DFT results

compound & symmetry & case & method & remark & surface energy per unit area [J m-2] \\
\hline
LiSn2Te3 & Immm & (105) face & r2SCAN+rVV10 & - & 0.4 \\
PZr3 & P42/n & (110) face & r²SCAN & - & 1.8 \\
Zr3SiO8 & I-42m & (112) surface & r2SCAN+rVV10 & - & 1.8 \\
Bi2Pd3S2 & I213 & (110) face & r²SCAN & - & 0.6 \\
LaAsP4 & P21/m & (100) surface & r²SCAN & perhaps lowered by a distortion & 0.6 \\
As2BaMn2 & P-3m1 & (20-21) face & r²SCAN & - & 0.6 \\
O4RuSr & I41/a & (112) face & r²SCAN & - & 0.6 \\
Mn3Ge2 & R-3m & (01-15) surface & r²SCAN & - & 1.4 \\
ordered MgSe0.8S0.2 & Cmc21 & (310) face & r²SCAN & - & 0.6 \\
Ni8U & I4/mmm & (110) face, no spin & r²SCAN & - & 2.2 \\
Pr2Rh2Cu & C2/c & (010) surface & r²SCAN & - & 1.2 \\
IrZr & Pm-3m & (110) face & r²SCAN & - & 1.4 \\
Al4Mn3 & Immm & (100) face & r²SCAN & - & 1.2 \\
Mg3OSc6 & R-3m & (0001) face & r²SCAN & - & 1.1 \\
Bi3S6Sm & P21/m & (10-1) face & r2SCAN+rVV10 & - & 0.5 \\
CrUO4 & Pbcn & (102) surface & r²SCAN & - & 1.5 \\
NaPbPr & P63/mmc & (10-10) face & r²SCAN & - & 0.7 \\
AgPd & Pm-3m & (221) face & r²SCAN & - & 1.4 \\
V5C2 & C2/c & (30-1) surface & r²SCAN & - & 3.0 \\
HgLu2O4 & C2/m & (100) face & r²SCAN & - & 0.7 \\
quadruple perovskite CaCu3O12Ti4 & - & (110) face & r²SCAN & - & 1.3 \\
Pd3Rh3Zr2 & Pmmm & (001) face & r²SCAN & - & 2.1 \\
AuLi4Mg & P6/mmm & (10-10) face & r²SCAN & - & 0.6 \\
Ni2Rh & Immm & (013) face & r²SCAN & - & 2.1 \\